Computed values

KNaV2O6 (C2/c); r2SCAN; E above hull: 0.0 meV per atom; atomization energy per atom: 5.37 eV atom⁻¹; density: 2.91 g cm⁻³
PS₄Y₅ (I4/m); HSE06; calculated electronic band gap: 0.00 eV
CuSe3O9 (Cc); r2SCAN; K_0: 15 GPa
AgS₅Y₆ (C2/m); r2SCAN; nearest-neighbour Y–S distance: 2.73 Å; nearest-neighbour Ag–Y distance: 2.86 Å